amorphous Ga-Zn oxide (Ga:Zn = 1:1), O vacancy holding one H (charge 0; as H on metal; the missing O was bonded to 2 Ga and 1 Zn; nearest metals Zn at 1.9 Å, Ga at 1.9 Å, Ga at 2.3 Å, Zn at 3.3 Å and Ga at 3.3 Å)
functional: r2SCAN
remark: not checked against measurements; a learned potential made the glass; this form is never the stable one in HSE06
standard deviation of the whole ESR pattern from In, Ga and H hyperfine splittings: 45.1 mT
standard deviation of the whole ESR pattern from In, Ga and H hyperfine splittings (without the nucleus that adds most): 19.9 mT
participation ratio of the spin (as a share of a cell of about 160 atoms): 0.053

melt-quenched amorphous InGaZnO₄ (quench rate 3 K/ps), O vacancy (charge +1; the missing O was bonded to 2 In, 1 Ga and 1 Zn; nearest metals Ga at 1.6 Å, Zn at 2.0 Å, In at 2.1 Å, In at 2.5 Å and Zn at 3.3 Å)
functional: r2SCAN
remark: not checked against measurements; a learned potential made the glass; this form is never the stable one in HSE06
standard deviation of the whole ESR pattern from In, Ga and H hyperfine splittings: 45.0 mT
standard deviation of the whole ESR pattern from In, Ga and H hyperfine splittings (without the nucleus that adds most): 22.7 mT
participation ratio of the spin (as a share of a cell of about 170 atoms): 0.072

amorphous GaZnO_x (Ga/Zn = 2/1), O vacancy holding one H (charge 0; as H on metal; the missing O was bonded to 2 Ga and 1 Zn; nearest metals Zn at 1.6 Å, Ga at 1.9 Å, Ga at 2.2 Å, Zn at 3.3 Å and Zn at 3.6 Å)
functional: LAK on r²SCAN geometries
remark: not checked against measurements; a learned potential made the glass; this form is never the stable one in HSE06
standard deviation of the whole ESR pattern from In, Ga and H hyperfine splittings: 56.9 mT
standard deviation of the whole ESR pattern from In, Ga and H hyperfine splittings (without the nucleus that adds most): 13.4 mT
participation ratio of the spin (as a share of a cell of about 170 atoms): 0.047

amorphous In-Zn oxide (In:Zn = 1:1), O vacancy (charge +1; the missing O was bonded to 2 In and 3 Zn; nearest metals Zn at 1.9 Å, In at 2.2 Å, Zn at 2.4 Å, Zn at 2.6 Å and In at 2.6 Å)
functional: LAK on r²SCAN geometries
remark: not checked against measurements; a learned potential made the glass; it may ionize in a larger cell; this form is never the stable one in HSE06
standard deviation of the whole ESR pattern from In, Ga and H hyperfine splittings: 178.0 mT
standard deviation of the whole ESR pattern from In, Ga and H hyperfine splittings (without the nucleus that adds most): 13.3 mT
participation ratio of the spin (as a share of a cell of about 160 atoms): 0.075

amorphous In-Ga-Zn oxide (In:Ga:Zn = 1:1:2), interstitial H (charge 0; as H on metal; nearest metals Zn at 1.7 Å, Zn at 2.3 Å, In at 2.7 Å, Ga at 2.7 Å and Zn at 3.0 Å)
functional: LAK on r²SCAN geometries
remark: not checked against measurements; a learned potential made the glass; this form is never the stable one in HSE06
standard deviation of the whole ESR pattern from In, Ga and H hyperfine splittings: 20.0 mT
standard deviation of the whole ESR pattern from In, Ga and H hyperfine splittings (without the nucleus that adds most): 9.4 mT
participation ratio of the spin (as a share of a cell of about 160 atoms): 0.032

amorphous In-Ga-Zn oxide (In:Ga:Zn = 5:1:6), O vacancy holding two H (charge +1; as two H on metals; the missing O was bonded to 4 Zn; nearest metals Zn at 1.8 Å, Zn at 1.9 Å, Zn at 1.9 Å, Zn at 2.1 Å and Ga at 3.5 Å)
functional: LAK on r²SCAN geometries
remark: not checked against measurements; a learned potential made the glass; the structure isn't a minimum in HSE06; this form is never the stable one in HSE06
standard deviation of the whole ESR pattern from In, Ga and H hyperfine splittings: 14.4 mT
standard deviation of the whole ESR pattern from In, Ga and H hyperfine splittings (without the nucleus that adds most): 7.6 mT
participation ratio of the spin (as a share of a cell of about 160 atoms): 0.065

amorphous InGaO_x (In/Ga = 1/2), O vacancy holding one H (charge 0; as H on metal; the missing O was bonded to 2 In and 1 Ga; nearest metals In at 1.8 Å, Ga at 1.9 Å, In at 2.4 Å, Ga at 3.2 Å and Ga at 3.3 Å)
functional: LAK on r²SCAN geometries
remark: not checked against measurements; a learned potential made the glass; it may ionize in a larger cell; this form is never the stable one in HSE06
standard deviation of the whole ESR pattern from In, Ga and H hyperfine splittings: 158.3 mT
standard deviation of the whole ESR pattern from In, Ga and H hyperfine splittings (without the nucleus that adds most): 112.1 mT
participation ratio of the spin (as a share of a cell of about 180 atoms): 0.039

amorphous Ga₂O₃, O vacancy holding one H (charge 0; as H on metal; the missing O was bonded to 3 Ga; nearest metals Ga at 1.8 Å, Ga at 2.2 Å, Ga at 2.2 Å, Ga at 3.0 Å and Ga at 3.2 Å)
functional: LAK on r²SCAN geometries
remark: not checked against measurements; a learned potential made the glass; this form is never the stable one in HSE06
standard deviation of the whole ESR pattern from In, Ga and H hyperfine splittings: 177.7 mT
standard deviation of the whole ESR pattern from In, Ga and H hyperfine splittings (without the nucleus that adds most): 51.5 mT
participation ratio of the spin (as a share of a cell of about 180 atoms): 0.023